When Si on La's site next to interstitial H in hexagonal La2O3 in P-3m1 (charge +1, spin 1/2, about C1 symmetry, nucleus: La with 7 O at 2.40 to 2.85 Å, 3.84 Å from the atom with the most spin) is calculated with PBEsol on HSE06 geometries (remark: hardly checked against measurements for such a metal; this charge is never the stable one; probably depends on the cell's size; the orbital term is left out, and may be large; the isotropic part lacks core polarization), the ¹³⁹La isotropic hyperfine coupling constant is 39.3 MHz and the anisotropic HF constant b of ¹³⁹La (defined by A∥ = a + 2b) is 10.7 MHz.